DFT results

PET-OMAD-S (machine-learned potential) run on ordered Mg₀.₄Cd₀.₂Hg₀.₄Te (#22) finished: relative energy vs. C222 ordering = -2.724 meV atom⁻¹
r2SCAN+rVV10 run on NiCo₃Lu₂Si₄ (#24) (remark: doubtful: it includes the strain energy of another functional's geometry) finished: relative energy vs. C222 ordering = 2.308 meV atom⁻¹
r2SCAN+rVV10 run on Au₂PdNi₃Ta₂ (#24) (remark: doubtful: it includes the strain energy of another functional's geometry) finished: relative energy vs. C222 ordering = -25.76 meV atom⁻¹